Calculated properties

Calculations on aluminum on the zirconium site adjacent to tantalum on the zirconium site (AlZr–TaZr) in monoclinic ZrO2 (charge +1, spin 1/2, about C1 symmetry, nucleus: O with 1 Al at 2.07 Å and 2 Zr at 2.31 to 2.36 Å, with the most spin) with DD-PBE0 on HSE06 geometries (remark: a lower, rearranged state exists) yield an isotropic hyperfine parameter a for ¹⁷O of -46.1 MHz, a ¹⁷O anisotropic HFCC A_aniso (A∥ = A_iso + 2A_aniso) of -127 MHz, a nuclear quadrupole coupling constant of ¹⁷O of -14.2 MHz and a Voronoi spin population of the atom of 0.868 electrons. With HISS, we obtain for the F_O defect in a-In-Ga-Zn-O with a cation ratio of In:Ga:Zn = 1:1:2 (originally four-coordinate O site, 2.04 Å to In, 2.07 Å to Zn, 2.10 Å to Zn, 2.17 Å to In) (remark: a learned potential made the glass; not checked against measurements; one site in one model; one of its charges may have a lower form) a (+1/−1) CTL below the CBM of -0.06 eV. With binary-encounter-Bethe (BEB) theory on G0W0 levels//ωB97X-D3(BJ), we obtain for gaseous IrOF4 (name: tetrafluorooxoiridium) (remark: not checked against measurements) an electron-impact total ionization cross section (TICS) at 100 eV of 10.8 Å², an electron-impact total ionization cross section (TICS) at 200 eV of 9.87 Å², an electron-impact total ionization cross section (TICS) at 500 eV of 6.53 Å² and an electron-impact total ionization cross section (TICS) at 1000 eV of 4.16 Å². Calculations on rhodium on the aluminum site (RhAl) in alpha-Al2O3 (R-3c) (charge -3, spin 1/2, about C1 symmetry, nucleus: Rh with 3 O at 2.05 to 2.12 Å and 1 Al at 2.29 Å, part of the defect and with the most spin) with HSE06 hybrid DFT (remark: transition-metal guests' couplings missed their lab check; this charge is never the stable one; the orbital term is left out, and may be large) yield a ¹⁰³Rh principal hyperfine coupling of smallest magnitude of 45.2 MHz, a ¹⁰³Rh principal hyperfine coupling of intermediate magnitude of 66.3 MHz, a ¹⁰³Rh principal hyperfine coupling of largest magnitude of 129 MHz and a core-polarization part of the isotropic ¹⁰³Rh hyperfine coupling of 15.2 MHz.